crystal	space group	system	method	remark	result	lab value
YAg2Ga2	I4/mmm	on the lattice of YAg2Al2	LDA	-	density of states within about 0.2 eV of the Fermi level 0.470 states/eV per atom	-
In3Al2P3As2	R3m, rhombohedral	P = 2 GPa	PBEsol	-	computed band gap 0.76 eV	-
Cu2TiSe2Te	Imm2, orthorhombic	-	HSE06	-	computed smallest direct gap 1.315 eV	-
WMo2CrC4	Imm2, orthorhombic	ordering with Imm2 symmetry, 44% of pairs unlike	optB88-vdW	-	density of states within about 0.4 eV of the Fermi level 0.269 states/eV per atom	-
CaMnRuSi2	I-4m2, tetragonal	uud spin arrangement	HISS	-	magnetic moment 0.17 μB per atom	-
CH8N4O4S	P-1, triclinic	P = 2 GPa	LDA	-	computed band gap 5.22 eV	-
ZrMo3	Fm-3m	on the lattice of TiMo3	PET-OMat-S (machine-learned potential)	-	bulk modulus 276 GPa	-
BeHgZn2S4	R3m, rhombohedral	-	PBEsol	without LO-TO splitting	highest zone-center phonon 590 cm⁻¹	-
Hf5AgIn4	P4/mmm, tetragonal	-	HSE06	-	computed band gap 0.00 eV	-
AlHf2NbO8	I-4m2, tetragonal	biaxially strained by -1.6% in the (001) plane	HSE06	-	computed smallest direct gap 4.074 eV; median energy of the optical transitions 10.38 eV; energy relative to the unstrained cell 8.058 meV/atom; mean in-plane stress, positive in tension -6.545 GPa	-
C2H3N5O2	P212121, orthorhombic	-	HSE06+D3(BJ)	doubtful: it includes the strain energy of another functional's geometry	formation energy 0.07 eV per atom	-
CoPtNi2Si5	Imm2, orthorhombic	-	LDA	doubtful: it includes the strain energy of another functional's geometry	formation energy -0.45 eV per atom	-
C3HClTe3	P21/c, monoclinic	-	rVV10	-	hole mass (harmonic mean over directions) 1.156 m_e	-
C2H10N2O5	P21212, orthorhombic	biaxially strained by +2.4% in the (100) plane	HSE06+D3	-	longest distance from H to its first shell of neighbours 1.037 Å; strain normal to the (100) plane -1.651 %	-
TaWMo2Co12	P-6m2, hexagonal	biaxially strained by +2% in the (0001) plane	PBEsol	-	volume 11.5 Å³ per atom	-
Mg5PdIn2	I4/mmm, tetragonal	biaxially strained by -1% in the (001) plane	CHGNet 0.3.0 (machine-learned potential)	-	volume 20.4 Å³ per atom	-
TiCo6Ge6	P6/mmm	-2% uniaxial strain along [11-20]	r2SCAN	-	lattice constant a 4.977 Å; lattice constant c 7.639 Å; density 8.587 g/cm³; mean distance to the nearest neighbour 2.415 Å; shortest distance from Ti to its first shell of neighbours 2.544 Å; longest distance from Ti to its first shell of neighbours 3.134 Å	-
NiTaF6	Fm-3m	-	MACE-MPA-0 (machine-learned potential)	-	volume 15.8 Å³ per atom	-
AuGe4	Ccce, orthorhombic	-	HSE06	-	volume 18.9 Å³ per atom	-
Ti2MnIn	P4/mmm, tetragonal	P = 2 GPa	r2SCAN	-	volume 15.7 Å³ per atom	-
Nb2Co2GeSi	Pmc21	-	PBEsol	-	volume 13.4 Å³ per atom	-
BaRhSO6	P312	-	HSEsol	-	magnetic moment 0.11 μB per atom	-
Cr3Ge	Fm-3m	+0.5% biaxial strain in the (111) plane	PBEsol	-	lattice constant a 5.768 Å; density 7.913 g/cm³; mean distance to the nearest neighbour 2.482 Å; shortest distance from Ge to its first shell of neighbours 2.487 Å; longest distance from Ge to its first shell of neighbours 2.501 Å; strain normal to the (111) plane -0.343 %	unstrained Cr3Ge (cubic, Pm-3n): density 7.28 g/cm³
La3TiAl2O9	P-3m1, trigonal	biaxially strained by -3% in the (11-20) plane	PBEsol	-	magnetic moment 0.05 μB per atom	-